DFT results

Within LAK, Zr substituting for W (site 3 of 4) in W7Mo (C2/m) (1 in 21) is found to have a density of states within about 0.4 eV of the Fermi level of 0.380 states/eV per atom.
Neutral V_Te in ordered CrSe0.5Te0.5 (P-3m1) (simulation box of 32 atoms) was studied in GGA-PBE, where its density of states within about 0.4 eV of the Fermi level equals 0.564 states/eV per atom, its spin polarisation near the Fermi level equals 53.19 %, its net spin moment of the cell equals 64.87 μB and its largest spin moment on one atom equals 3.724 μB.